Relaxed structures from a DFT study of Ge on Al's site at the threading screw (c-type) dislocation in AlN (P63mc)

They can include metastable forms and reference structures, such as a clean host or a free molecule. Learned potentials proposed many of the starting structures, and made any amorphous part.

The defect in the dipole's cell (Al335GeN336, charge +1), relaxed in r2SCAN:
672
Lattice="17.0646 -18.8737 2.4891 20.2065 18.8737 -2.4891 0 0 9.9566" pbc="T T T"
N 26.645 11.686 -1.42
N 17.38 11.669 -1.328
N 15.846 14.32 -1.311
N 20.46 11.693 -1.206
N 23.553 11.697 -1.238
N 18.91 14.405 -1.099
N 22.006 14.405 -1.051
Al 14.231 9.881 -1.02
Al 26.671 9.888 -0.875
Al 15.802 7.218 -0.824
Al 17.354 9.878 -0.764
Al 15.8 12.53 -0.82
N 20.447 17.11 -0.796
Al 25.113 7.199 -0.747
Al 20.453 9.888 -0.654
Al 23.56 9.893 -0.692
Al 25.119 12.584 -0.678
Al 17.348 4.502 -0.557
Al 18.901 7.188 -0.648
Al 22.006 7.193 -0.622
Al 18.9 12.582 -0.623
Al 22.008 12.587 -0.575
Al 20.453 4.497 -0.467
Al 23.567 4.5 -0.52
Al 17.341 15.267 -0.512
Al 20.453 15.278 -0.39
Al 18.904 1.808 -0.232
Al 22.015 1.807 -0.221
N 4.91 4.508 -0.11
N 31.145 1.838 0.021
Al 23.52 -0.885 0.122
Al 1.796 0.887 0.086
Al 4.895 0.886 0.087
Al 35.95 0.882 0.135
N 7.979 4.616 0.094
Al 14.121 -0.921 0.197
Al 7.938 0.93 0.247
N 9.334 2.076 0.171
N 32.823 4.512 0.213
Al 26.559 -0.952 0.318
Al 32.753 0.911 0.266
N 9.598 7.207 0.402
Al 15.77 -3.578 0.493
Al 25.074 -3.607 0.539
Al 6.452 3.598 0.478
N 11.157 9.892 0.547
N 11.068 -4.498 0.598
N 11.16 4.502 0.587
N 29.784 -4.505 0.685
Al 29.683 -1.519 0.739
Al 11.064 1.502 0.671
N 29.71 4.511 0.684
Al 12.668 -3.525 0.822
Al 7.978 6.349 0.807
N 12.71 7.203 0.76
Al 26.599 -6.353 0.9
Al 31.311 3.536 0.9
Al 9.447 3.772 0.88
N 28.189 7.199 0.879
N 14.259 9.898 0.881
Al 28.069 -3.781 0.969
N 12.875 1.96 1.036
N 26.633 9.882 1.024
N 7.978 -4.481 1.052
N 31.494 -1.965 1.117
N 26.621 4.501 1.127
N 14.283 4.552 1.095
N 15.818 7.209 1.077
N 25.081 7.195 1.149
N 17.363 9.897 1.134
N 15.807 12.597 1.075
Al 11.133 -6.279 1.177
N 9.563 -1.732 1.218
Al 11.118 6.302 1.166
N 20.45 9.896 1.246
N 23.541 9.9 1.208
N 25.09 12.6 1.224
Al 9.575 -8.982 1.317
Al 29.741 -6.307 1.277
N 4.901 -4.472 1.343
N 28.186 1.772 1.29
N 17.348 4.472 1.342
Al 29.783 6.299 1.277
N 18.903 7.182 1.252
N 21.994 7.187 1.279
Al 12.673 8.994 1.32
N 18.905 12.607 1.277
N 21.997 12.605 1.324
N 20.445 4.473 1.435
N 23.541 4.483 1.382
N 17.35 15.312 1.38
Al 8.018 -6.293 1.549
Al 9.566 -3.612 1.507
N 6.427 -1.771 1.524
Al 28.223 8.994 1.464
Al 14.223 11.684 1.479
N 20.448 15.305 1.508
Al 31.334 -3.686 1.641
N 34.397 -1.745 1.638
N 15.773 1.747 1.578
N 25.064 1.79 1.568
Al 28.209 3.647 1.551
Al 12.705 3.679 1.557
Al 14.237 6.341 1.575
Al 26.659 6.318 1.634
Al 15.788 9.003 1.622
N 3.347 -1.766 1.666
N 18.884 1.768 1.669
N 21.989 1.772 1.68
Al 25.104 8.994 1.716
Al 17.342 11.684 1.75
Al 26.653 11.66 1.663
Al 15.773 14.377 1.744
Al 17.335 6.294 1.812
Al 18.894 8.987 1.799
Al 22 8.993 1.833
Al 23.554 11.689 1.84
Al 6.469 -3.605 1.913
Al 15.773 3.605 1.913
Al 20.444 6.293 1.912
Al 23.55 6.303 1.86
Al 20.447 11.687 1.87
N 17.306 -0.931 1.991
N 20.429 -0.924 1.984
N 23.531 -0.927 2.026
N 1.79 0.927 1.987
N 4.896 0.933 1.993
N 35.937 0.933 2.03
Al 25.1 3.623 1.96
Al 18.887 14.381 1.978
Al 22.001 14.381 2.026
Al 3.358 -3.597 2.073
N 14.098 -0.976 2.117
N 7.944 0.944 2.112
Al 18.883 3.6 2.074
Al 21.992 3.603 2.089
Al 7.881 -0.882 2.22
N 26.567 -0.918 2.18
Al 10.67 -0.713 2.201
Al 29.374 0.762 2.184
Al 14.138 0.946 2.185
Al 26.537 0.911 2.219
N 32.723 0.978 2.188
N 18.862 -14.376 2.329
N 18.875 -3.611 2.261
N 21.989 -3.611 2.284
Al 32.766 -0.955 2.255
Al 4.892 -0.908 2.333
Al 17.317 0.909 2.335
Al 20.44 17.07 2.275
N 15.736 -14.375 2.422
N 20.431 -6.294 2.441
N 15.755 -3.617 2.388
N 25.101 -3.615 2.444
Al 1.797 -0.907 2.374
Al 35.954 -0.908 2.376
Al 20.429 0.909 2.369
Al 23.524 0.912 2.358
N 10.975 1.003 2.434
N 6.47 3.624 2.384
N 17.311 -11.688 2.512
N 20.423 -11.679 2.483
N 18.873 -8.989 2.519
N 17.32 -6.298 2.491
N 23.547 -6.301 2.542
N 29.578 -0.952 2.465
N 23.522 -11.646 2.604
N 15.766 -9 2.63
N 21.981 -8.978 2.554
N 14.197 -11.674 2.69
N 25.101 -8.994 2.738
N 14.209 -6.337 2.689
N 12.639 -3.679 2.727
Al 15.743 -1.767 2.727
Al 18.87 -1.782 2.666
Al 21.976 -1.783 2.688
Al 3.349 1.784 2.672
N 9.552 3.699 2.74
N 8.024 6.328 2.707
N 26.649 -6.319 2.8
N 28.182 -3.677 2.828
Al 25.059 -1.782 2.818
Al 6.432 1.788 2.772
Al 34.391 1.769 2.784
N 31.283 3.69 2.805
Al 17.313 -15.294 2.873
Al 20.418 -15.294 2.853
N 12.642 -8.988 2.883
Al 20.428 -4.479 2.916
Al 14.207 -15.294 3.042
Al 18.874 -12.596 3.031
N 11.076 -11.673 2.993
Al 17.329 -4.478 2.966
Al 23.53 -4.485 3.007
Al 9.491 1.854 3.044
Al 4.905 4.487 2.965
Al 15.773 -12.594 3.132
Al 21.969 -12.586 3.078
Al 17.333 -9.897 3.143
Al 20.426 -9.887 3.107
Al 18.881 -7.184 3.071
Al 21.975 -7.178 3.101
N 11.085 -6.298 3.077
Al 28.132 -1.826 3.113
N 11.159 6.279 3.067
Al 23.514 -9.871 3.225
N 9.534 -8.984 3.215
Al 15.791 -7.202 3.192
N 29.78 -6.276 3.178
Al 14.244 -4.535 3.174
Al 7.975 4.524 3.225
N 29.733 6.308 3.18
N 12.711 8.973 3.22
Al 14.231 -9.885 3.323
Al 25.07 -7.199 3.285
Al 26.605 -4.517 3.304
Al 12.727 -1.955 3.313
Al 32.9 4.545 3.252
Al 12.672 -12.577 3.377
N 7.957 -6.325 3.449
N 9.423 -3.72 3.377
Al 31.407 1.971 3.372
N 28.192 8.998 3.365
N 14.266 11.675 3.376
Al 26.633 -9.879 3.477
Al 12.681 -7.195 3.475
N 31.306 -3.526 3.542
N 12.672 3.524 3.454
N 28.066 3.754 3.453
N 14.252 6.272 3.469
N 26.61 6.344 3.537
Al 9.565 7.192 3.472
N 15.811 8.976 3.52
Al 11.125 -9.885 3.62
Al 28.187 -7.19 3.59
N 25.081 9.003 3.616
Al 11.124 9.886 3.627
N 17.37 11.679 3.645
N 26.635 11.677 3.564
N 15.837 14.381 3.627
Al 11.102 -4.507 3.663
Al 11.075 4.497 3.684
N 17.351 6.268 3.711
N 18.908 8.975 3.698
N 21.998 8.987 3.734
N 23.548 11.704 3.741
Al 9.568 -7.2 3.834
Al 29.705 -4.496 3.775
N 6.426 -3.573 3.822
N 10.964 -1.371 3.797
N 29.591 1.378 3.846
N 15.79 3.562 3.804
Al 29.781 4.539 3.753
N 20.448 6.273 3.811
N 23.537 6.285 3.763
Al 12.664 7.188 3.849
N 20.457 11.693 3.772
N 25.073 3.593 3.874
N 18.911 14.399 3.88
N 22.009 14.407 3.928
N 3.337 -3.569 3.973
N 18.89 3.572 3.972
N 21.987 3.573 3.989
Al 28.217 7.22 3.952
Al 14.228 9.88 3.96
N 7.901 -0.865 4.067
N 14.13 0.866 4.1
N 26.553 0.928 4.083
Al 14.2 4.486 4.149
Al 26.662 9.887 4.107
Al 15.794 12.565 4.136
Al 7.967 -4.588 4.169
Al 9.286 -2.051 4.202
N 4.877 -0.874 4.232
N 32.771 -0.863 4.173
N 17.315 0.876 4.228
Al 15.778 7.188 4.153
Al 25.086 7.234 4.234
Al 17.342 9.879 4.209
N 20.466 17.108 4.176
N 1.787 -0.876 4.273
N 35.945 -0.873 4.269
N 20.433 0.88 4.268
N 23.53 0.879 4.26
Al 12.463 1.765 4.256
Ge 27.93 2.089 4.254
Al 26.581 4.629 4.252
Al 18.886 7.187 4.328
Al 20.446 9.889 4.324
Al 23.55 9.904 4.287
Al 25.117 12.589 4.301
Al 4.9 -4.498 4.422
Al 31.159 -1.804 4.379
Al 17.316 4.492 4.418
Al 21.991 7.2 4.358
Al 18.898 12.579 4.356
Al 22.005 12.589 4.403
Al 20.432 4.498 4.511
Al 23.53 4.515 4.462
Al 17.35 15.262 4.466
N 15.811 -1.823 4.622
N 18.901 -1.81 4.565
N 22.019 -1.807 4.589
N 3.375 1.811 4.572
Al 15.711 1.802 4.598
Al 20.459 15.276 4.585
Al 6.43 -1.805 4.661
N 25.16 -1.802 4.726
Al 34.361 -1.805 4.659
N 6.514 1.81 4.673
Al 18.865 1.806 4.739
Al 25.044 1.837 4.701
N 34.443 1.824 4.679
N 17.306 -15.26 4.772
N 20.422 -15.261 4.753
N 20.449 -4.496 4.817
Al 3.344 -1.804 4.75
Al 21.977 1.809 4.762
N 14.187 -15.256 4.938
N 18.874 -12.578 4.931
N 17.336 -4.505 4.866
N 23.572 -4.499 4.911
N 9.697 1.857 4.901
N 4.936 4.499 4.868
N 15.758 -12.575 5.032
N 21.985 -12.569 4.98
N 17.329 -9.896 5.042
N 20.436 -9.883 5.008
N 18.887 -7.193 4.971
N 21.999 -7.186 5.002
N 28.355 -1.85 4.983
N 23.544 -9.873 5.124
N 15.79 -7.225 5.091
N 14.269 -4.612 5.07
N 12.915 -2.071 5.146
Al 17.352 -0.882 5.063
Al 20.449 -0.884 5.062
Al 23.563 -0.881 5.112
Al 1.818 0.886 5.065
Al 4.932 0.883 5.076
Al 35.996 0.884 5.104
N 8.056 4.515 5.116
N 32.906 4.612 5.149
Al 17.307 -17.09 5.177
N 14.21 -9.875 5.221
N 25.114 -7.2 5.182
N 26.693 -4.513 5.196
Al 14.31 -0.925 5.223
Al 8.126 0.925 5.177
N 31.558 2.063 5.202
N 12.649 -12.534 5.269
Al 18.893 -3.578 5.34
Al 26.766 -0.995 5.285
Al 32.961 0.916 5.294
Al 18.872 -14.394 5.407
N 26.67 -9.887 5.375
N 12.65 -7.201 5.377
Al 21.997 -3.58 5.361
N 9.611 7.193 5.37
Al 15.771 -14.393 5.5
N 11.091 -9.882 5.521
N 28.239 -7.201 5.489
Al 20.437 -6.277 5.52
Al 15.796 -3.594 5.454
Al 25.102 -3.591 5.534
Al 6.477 3.581 5.473
N 11.158 9.88 5.526
Al 17.333 -11.695 5.59
Al 20.426 -11.687 5.561
Al 18.884 -8.985 5.596
Al 21.977 -8.976 5.635
Al 17.343 -6.285 5.565
Al 23.539 -6.282 5.624
N 11.089 -4.497 5.562
Al 11.185 -1.496 5.648
N 11.18 4.499 5.577
N 29.74 4.504 5.647
Al 23.513 -11.67 5.692
Al 15.798 -8.999 5.71
N 9.539 -7.194 5.735
N 29.817 -4.506 5.67
Al 29.864 1.477 5.711
N 12.707 7.187 5.746
Al 14.238 -11.669 5.763
Al 25.082 -8.989 5.816
Al 14.271 -6.344 5.782
Al 9.58 3.528 5.802
Al 8.018 6.293 5.777
Al 26.643 -6.298 5.871
Al 12.802 -3.767 5.856
Al 28.218 -3.543 5.886
Al 31.454 3.762 5.941
N 28.19 7.21 5.852
N 14.263 9.877 5.858
Al 12.682 -8.988 5.961
N 9.374 -1.955 6.014
N 14.271 4.483 6.031
N 15.813 7.184 6.049
N 26.645 9.904 6.007
N 15.846 12.538 6.036
Al 11.13 -11.667 6.078
Al 11.132 -6.295 6.142
N 7.965 -4.545 6.073
N 28.055 1.98 6.064
N 26.62 4.555 6.146
N 25.082 7.213 6.134
N 17.371 9.872 6.108
N 12.687 1.735 6.197
Al 11.115 6.281 6.157
Al 29.785 6.315 6.249
N 18.907 7.175 6.229
N 20.456 9.892 6.225
N 23.544 9.907 6.187
N 25.104 12.611 6.2
Al 9.576 -8.982 6.293
Al 29.74 -6.292 6.267
N 4.9 -4.465 6.322
N 31.338 -1.751 6.293
N 17.35 4.473 6.321
N 21.999 7.185 6.259
Al 12.675 8.981 6.298
N 18.917 12.596 6.257
N 22.006 12.606 6.303
N 20.452 4.471 6.413
N 23.55 4.474 6.361
Al 28.23 9.006 6.444
Al 14.24 11.661 6.446
N 17.378 15.298 6.375
Al 9.544 -3.674 6.534
N 15.822 1.774 6.502
Al 12.682 3.616 6.486
Al 14.231 6.296 6.528
N 20.468 15.305 6.485
Al 8.012 -6.333 6.551
Al 31.317 -3.64 6.585
N 34.452 -1.774 6.563
N 6.476 -1.742 6.557
N 25.133 1.749 6.596
N 18.904 1.769 6.641
Al 28.208 3.714 6.618
Al 26.659 6.354 6.642
Al 15.789 8.982 6.595
Al 26.677 11.694 6.641
N 3.364 -1.763 6.651
N 22.013 1.767 6.663
Al 25.11 9.011 6.699
Al 17.364 11.649 6.727
Al 15.848 14.273 6.742
Al 17.338 6.292 6.79
Al 23.557 6.3 6.84
Al 18.902 8.977 6.777
Al 22.006 8.992 6.812
Al 20.459 11.683 6.85
Al 23.566 11.696 6.819
Al 6.474 -3.599 6.892
Al 15.78 3.608 6.89
Al 25.116 3.612 6.949
Al 20.449 6.29 6.89
N 17.352 -0.93 6.968
N 20.458 -0.924 6.962
N 23.58 -0.931 7.006
N 1.816 0.928 6.966
N 4.94 0.935 6.971
N 35.98 0.932 7.009
Al 18.891 3.6 7.049
Al 18.915 14.372 6.958
Al 22.019 14.382 7.005
N 17.324 -17.06 7.076
Al 3.363 -3.594 7.055
N 14.306 -0.94 7.088
N 8.149 0.98 7.097
Al 22.002 3.6 7.072
N 18.891 -3.611 7.24
N 26.778 -0.985 7.177
Al 8.11 -0.941 7.165
Al 30.202 -0.738 7.25
Al 11.575 0.719 7.178
Al 14.365 0.887 7.197
Al 26.722 0.923 7.247
N 32.929 0.938 7.16
N 18.878 -14.375 7.307
N 22.005 -3.613 7.261
Al 4.93 -0.905 7.316
Al 33.003 -0.892 7.274
Al 17.356 0.911 7.309
Al 20.451 0.909 7.348
Al 23.563 0.907 7.348
Al 20.475 17.069 7.259
N 15.765 -14.364 7.4
N 20.44 -6.297 7.42
N 15.779 -3.62 7.36
N 25.121 -3.623 7.427
N 11.274 -0.998 7.411
Al 1.817 -0.906 7.353
Al 35.995 -0.909 7.351
N 6.491 3.62 7.368
N 17.324 -11.683 7.49
N 20.436 -11.683 7.462
N 18.881 -8.99 7.497
N 21.991 -8.987 7.534
N 17.33 -6.301 7.467
N 23.554 -6.303 7.523
N 29.906 0.986 7.468
N 23.546 -11.678 7.588
N 15.776 -8.99 7.61
Al 18.898 -1.782 7.648
Al 3.375 1.784 7.647
N 14.222 -11.643 7.663
N 25.105 -9.004 7.713
N 14.226 -6.323 7.682
N 12.697 -3.695 7.715
Al 15.816 -1.784 7.748
Al 22.002 -1.785 7.664
Al 6.503 1.77 7.707
N 9.609 3.681 7.707
N 8.036 6.337 7.669
Al 20.435 -15.295 7.83
N 26.662 -6.342 7.761
N 28.236 -3.69 7.787
Al 25.119 -1.782 7.769
Al 34.451 1.785 7.804
N 31.338 3.679 7.801
Al 17.332 -15.292 7.852
N 12.647 -8.978 7.861
Al 17.343 -4.483 7.942
Al 20.44 -4.481 7.895
Al 4.916 4.479 7.947
Al 14.238 -15.277 8.004
Al 18.883 -12.596 8.009
N 11.09 -11.661 7.98
Al 18.888 -7.186 8.049
N 11.09 -6.273 8.043
Al 23.539 -4.486 7.991
Al 12.758 -1.849 8.019
Al 15.785 -12.584 8.108
Al 21.981 -12.596 8.06
Al 17.34 -9.894 8.122
Al 20.432 -9.891 8.086
Al 21.982 -7.184 8.08
Al 31.384 1.836 8.106
N 11.163 6.299 8.058
N 29.74 6.278 8.147
Al 23.525 -9.891 8.201
N 9.54 -8.966 8.194
Al 15.803 -7.196 8.179
N 29.784 -6.308 8.168
Al 14.273 -4.519 8.201
Al 26.628 -4.546 8.235
Al 8.003 4.536 8.154
N 12.713 8.983 8.197
Al 14.242 -9.866 8.304
Al 25.077 -7.209 8.255
Al 9.52 1.958 8.294
Al 32.919 4.52 8.278
N 28.197 8.983 8.343
N 14.269 11.671 8.347
Al 12.713 -12.524 8.364
Al 12.685 -7.184 8.448
N 7.997 -6.267 8.446
N 31.446 -3.732 8.45
N 9.577 -3.519 8.432
Al 28.152 -1.976 8.378
N 12.825 3.722 8.356
N 14.292 6.327 8.429
Al 26.635 -9.894 8.452
N 28.224 3.522 8.503
N 26.65 6.279 8.534
Al 9.567 7.194 8.456
N 15.823 8.992 8.496
Al 11.128 -9.871 8.602
Al 28.188 -7.204 8.574
Al 11.146 4.51 8.643
N 25.096 8.985 8.596
Al 11.122 9.879 8.605
Al 11.175 -4.491 8.661
Al 29.772 -4.524 8.742
Al 29.824 4.502 8.748
N 17.365 6.277 8.693
N 23.552 6.273 8.738
N 18.917 8.973 8.679
N 22.005 8.983 8.712
Al 9.586 -7.18 8.825
N 6.459 -3.558 8.783
N 11.284 1.374 8.776
N 15.822 3.576 8.8
N 25.107 3.567 8.836
N 20.46 6.272 8.79
Al 12.68 7.202 8.816
N 29.908 -1.377 8.85
N 18.913 3.572 8.949
Al 28.234 7.198 8.938
N 3.358 -3.568 8.954
N 14.347 0.868 9.045
N 22.009 3.572 8.969
Al 8.049 -4.48 9.127
N 8.119 -0.862 9.079
N 32.967 -0.868 9.121
N 26.759 0.872 9.147
Al 14.281 4.592 9.148
Al 9.786 -1.76 9.235
N 4.934 -0.873 9.208
N 17.372 0.877 9.209
N 20.463 0.88 9.247
N 23.579 0.876 9.239
Al 12.962 2.053 9.181
Al 26.684 4.498 9.197
Al 31.59 -2.062 9.261
N 1.816 -0.877 9.251
N 35.994 -0.875 9.25
Al 28.417 1.773 9.31
Al 4.932 -4.486 9.397
N 18.872 -1.808 9.548
N 3.345 1.812 9.546
Al 6.537 -1.797 9.577
N 15.733 -1.808 9.649
N 21.985 -1.812 9.562
N 6.437 1.827 9.603
Al 15.818 1.808 9.638
Al 25.163 1.809 9.627
N 20.434 -15.26 9.73
Al 3.382 -1.802 9.721
N 25.066 -1.831 9.658
Al 34.452 -1.81 9.698
N 34.351 1.808 9.708
N 17.319 -15.259 9.752
N 17.31 -4.498 9.844
N 20.431 -4.497 9.795
N 14.208 -15.254 9.909
N 18.876 -12.576 9.909
N 23.542 -4.511 9.89
N 12.552 -1.855 9.876
N 15.762 -12.569 10.009
N 21.988 -12.576 9.96
N 17.321 -9.886 10.022
N 20.431 -9.884 9.987
N 18.875 -7.19 9.951
N 21.986 -7.191 9.979
Al 20.427 -0.884 10.04
N 23.536 -9.883 10.098
N 15.765 -7.196 10.076
N 26.607 -4.621 10.131
N 14.191 -4.514 10.092
Al 17.314 -0.88 10.052
Al 17.331 -17.089 10.159
N 14.206 -9.873 10.203
N 25.086 -7.232 10.155
N 27.954 -2.089 10.203
N 12.661 -12.552 10.263
N 12.636 -7.194 10.346
Al 18.875 -3.578 10.318
Al 21.978 -3.582 10.34
Al 18.881 -14.393 10.385
N 26.666 -9.89 10.354
Al 15.781 -14.387 10.476
Al 20.427 -11.689 10.539
N 11.09 -9.885 10.499
N 28.223 -7.209 10.476
Al 17.33 -6.277 10.548
Al 20.427 -6.277 10.498
Al 17.332 -11.689 10.568
Al 18.88 -8.983 10.575
Al 21.973 -8.98 10.61
Al 23.525 -6.292 10.597
Al 14.242 -11.669 10.75
Al 23.517 -11.676 10.661
Al 15.787 -8.984 10.69
N 9.541 -7.189 10.722
Al 25.07 -9.006 10.794
Al 14.229 -6.291 10.754
Al 12.678 -8.98 10.94
Al 11.129 -11.677 11.052
N 17.291 -17.063 12.06
